Computed values

Formula	Space group	System	Functional	Remark	Result
MoP	P-6m2	WC-type structure, in shear on (0001) along [2-1-10], other stresses relaxed	DFT-r2SCAN	past the first instability in r2SCAN	lowest phonon frequency (over a small supercell's wavevectors without the translations, negative if imaginary, at 24.5% shear strain) -2.11 THz
GeTe	R3m	polar rhombohedral structure, in biaxial tension in (0001), equal strains in the plane, free along its normal	DFT-r2SCAN	past the first instability in r2SCAN	lowest phonon frequency (over a small supercell's wavevectors without the translations, negative if imaginary, at 4% biaxial strain) 1.42 THz; lowest phonon frequency (over a small supercell's wavevectors without the translations, negative if imaginary, at 8% biaxial strain) -1.97 THz; lowest phonon frequency (over a small supercell's wavevectors without the translations, negative if imaginary, at 14% biaxial strain) -3.81 THz